Calculated properties

1. non-crystalline In–Ga–Zn oxide with [In]:[Ga]:[Zn] = 4:1:1, O atom (bonded to 1 In and 2 Ga at 1.81 to 2.35 Å), non-defective cell, melt-quench realization 2: r2SCAN with semicore states (remark: such values missed their lab check; a learned potential made the glass) ¹⁷O NMR quadrupolar coupling parameter C_Q 4.74 MHz
2. a-InGaZnO4 (cooling rate 3 K/ps), O atom (bonded to 2 In and 1 Ga; 3.29 Å from the defect) at interstitial H (charge -1; as a hydroxyl; nearest metals Ga at 2.3 Å, Ga at 2.5 Å, In at 2.7 Å, In at 2.9 Å and Ga at 2.9 Å): r2SCAN (remark: such values missed their lab check; a learned potential made the glass; it may ionize in a larger cell; metals trap two of the electrons, and in HSE06 such forms are almost never as stable as charge +1; includes a lasting rearrangement of the glass) ¹⁷O NMR quadrupolar coupling parameter C_Q 4.73 MHz, η (EFG) 0.41
3. a-GaZnO (Ga:Zn = 2:1), O atom (bonded to 2 Ga and 2 Zn; 2.91 Å from the defect) at an O vacancy holding two H (charge 0; as two H on metals; the missing O was bonded to 3 Ga; nearest metals Ga at 1.6 Å, Ga at 2.2 Å, Ga at 3.1 Å, Zn at 3.2 Å and Ga at 3.3 Å): r2SCAN (remark: such values missed their lab check; a learned potential made the glass) ¹⁷O NMR quadrupolar coupling parameter C_Q -2.95 MHz, η (EFG) 0.80
4. non-crystalline In–Ga–Zn oxide with [In]:[Ga]:[Zn] = 4:2:3, O atom (bonded to 2 In, 1 Ga and 1 Zn; 2.60 Å from the defect) at interstitial H (charge -1; as H on metal; nearest metals In at 1.8 Å, Zn at 1.8 Å, Ga at 2.8 Å, In at 2.9 Å and Zn at 3.0 Å): r2SCAN (remark: such values missed their lab check; a learned potential made the glass; usually not the lowest form at this charge) ¹⁷O NMR quadrupolar coupling parameter C_Q 2.58 MHz, η (EFG) 0.75
5. amorphous In-Ga-Zn oxide (In:Ga:Zn = 5:1:6), O atom (bonded to 4 In; 2.81 Å from the defect) at an O vacancy holding one H (charge -1; as H on metal; the missing O was bonded to 2 In and 2 Zn; nearest metals Zn at 1.8 Å, In at 2.0 Å, Zn at 2.3 Å, In at 2.7 Å and In at 3.7 Å): LAK on r2SCAN geometries (remark: such values missed their lab check; a learned potential made the glass; it may ionize in a larger cell; metals trap two of the electrons, and in HSE06 such forms are almost never as stable as charge +1) ¹⁷O NMR quadrupolar coupling parameter C_Q 4.25 MHz
6. a-InGaO (In:Ga = 2:1), O atom (bonded to 3 In and 1 Ga; 3.16 Å from the defect) at an O vacancy (charge 0; the missing O was bonded to 2 In and 1 Ga; nearest metals In at 1.5 Å, In at 1.8 Å, Ga at 1.9 Å, Ga at 3.5 Å and In at 3.6 Å): HSE06 on r2SCAN geometries (remark: such values missed their lab check; a learned potential made the glass) ¹⁷O NMR quadrupolar coupling parameter C_Q 1.30 MHz
7. non-crystalline In–Ga–Zn oxide with [In]:[Ga]:[Zn] = 1:3:2, O atom (bonded to 1 In and 3 Ga; to 3 Ga without the defect; 2.65 Å from the defect) at an O vacancy (charge 0; the missing O was bonded to 2 In and 1 Ga; nearest metals In at 1.6 Å, Ga at 1.9 Å, In at 2.0 Å, Ga at 3.2 Å and Ga at 3.2 Å): HSE06 on r2SCAN geometries (remark: such values missed their lab check; a learned potential made the glass) ¹⁷O NMR quadrupolar coupling parameter C_Q 4.02 MHz
8. non-crystalline In–Ga–Zn oxide with [In]:[Ga]:[Zn] = 1:2:1, O atom (bonded to 2 In, 1 Ga and 1 Zn; to 1 In, 1 Ga and 1 Zn without the defect; 2.54 Å from the defect) at an O vacancy (charge 0; the missing O was bonded to 1 In, 2 Ga and 1 Zn; nearest metals Ga at 1.6 Å, In at 1.6 Å, Zn at 1.9 Å, Ga at 3.2 Å and Ga at 3.2 Å): LAK on r2SCAN geometries (remark: such values missed their lab check; a learned potential made the glass; includes a lasting rearrangement of the glass) ¹⁷O NMR quadrupolar coupling parameter C_Q 2.58 MHz
9. non-crystalline In–Ga–Zn oxide with [In]:[Ga]:[Zn] = 1:3:6, O atom (bonded to 1 In, 1 Ga and 2 Zn; 2.76 Å from the defect) at an O vacancy holding two H (charge 0; as two H on metals; the missing O was bonded to 1 Ga and 3 Zn; nearest metals Zn at 2.0 Å, Zn at 2.1 Å, Ga at 2.6 Å, Zn at 2.8 Å and Zn at 3.3 Å): r2SCAN (remark: such values missed their lab check; a learned potential made the glass) ¹⁷O NMR quadrupolar coupling parameter C_Q -2.68 MHz, η (EFG) 0.56
10. a-InZnO (In:Zn = 1:1), O atom (bonded to 3 In and 1 Zn at 1.96 to 2.59 Å), non-defective cell, melt-quench realization 2: HSE06 on r2SCAN geometries (remark: such values missed their lab check; a learned potential made the glass; the sign means little, as η is near 1) ¹⁷O NMR quadrupolar coupling parameter C_Q -2.63 MHz
11. non-crystalline In–Ga–Zn oxide with [In]:[Ga]:[Zn] = 3:1:1, O atom (bonded to 2 In and 1 Ga at 1.83 to 2.17 Å), non-defective cell, melt-quench realization 4: LAK on r2SCAN geometries (remark: such values missed their lab check; a learned potential made the glass) ¹⁷O NMR quadrupolar coupling parameter C_Q 3.27 MHz
12. non-crystalline In–Ga–Zn oxide with [In]:[Ga]:[Zn] = 1:1:4, O atom (bonded to 1 In and 3 Zn; 3.74 Å from the defect) at interstitial H (charge -1; as H on metal; nearest metals Zn at 1.7 Å, Zn at 1.8 Å, Zn at 2.2 Å, Zn at 2.7 Å and Zn at 2.9 Å): r2SCAN (remark: such values missed their lab check; a learned potential made the glass; usually not the lowest form at this charge; the sign means little, as η is near 1) ¹⁷O NMR quadrupolar coupling parameter C_Q 1.87 MHz, η (EFG) 0.97
13. amorphous In2O3, O atom (bonded to 3 In at 2.07 to 2.17 Å), non-defective cell, melt-quench realization 1: HSE06 on r2SCAN geometries (remark: such values missed their lab check; a learned potential made the glass) ¹⁷O NMR quadrupolar coupling parameter C_Q 6.20 MHz
14. amorphous In-Ga-Zn oxide (In:Ga:Zn = 2:1:2), O atom (bonded to 2 In and 2 Zn; to 1 In and 2 Zn without the defect; 2.83 Å from the defect) at an O vacancy holding one H (charge -1; as H on metal; the missing O was bonded to 2 In and 2 Zn; nearest metals In at 2.2 Å, In at 2.2 Å, Zn at 2.5 Å, Zn at 2.9 Å and Zn at 3.0 Å): r2SCAN (remark: such values missed their lab check; a learned potential made the glass; it may ionize in a larger cell; metals trap two of the electrons, and in HSE06 such forms are almost never as stable as charge +1; includes a lasting rearrangement of the glass) ¹⁷O NMR quadrupolar coupling parameter C_Q -1.77 MHz, η (EFG) 0.73
15. a-InGaO (In:Ga = 1:5), O atom (bonded to 2 In and 2 Ga; 3.06 Å from the defect) at an O vacancy (charge +2; the missing O was bonded to 2 In and 2 Ga; nearest metals Ga at 2.0 Å, In at 2.4 Å, In at 3.0 Å, Ga at 3.1 Å and In at 3.3 Å): r2SCAN (remark: such values missed their lab check; a learned potential made the glass; includes a lasting rearrangement of the glass) ¹⁷O NMR quadrupolar coupling parameter C_Q 2.23 MHz, η (EFG) 0.80
16. amorphous In-Ga oxide (In:Ga = 3:1), O atom (bonded to 4 In; 3.06 Å from the defect) at interstitial H (charge -1; as a hydroxyl; nearest metals In at 2.6 Å, In at 2.6 Å, In at 2.6 Å, In at 2.8 Å and In at 3.1 Å): r2SCAN (remark: such values missed their lab check; a learned potential made the glass; it may ionize in a larger cell; metals trap two of the electrons, and in HSE06 such forms are almost never as stable as charge +1; includes a lasting rearrangement of the glass) ¹⁷O NMR quadrupolar coupling parameter C_Q -1.87 MHz, η (EFG) 0.64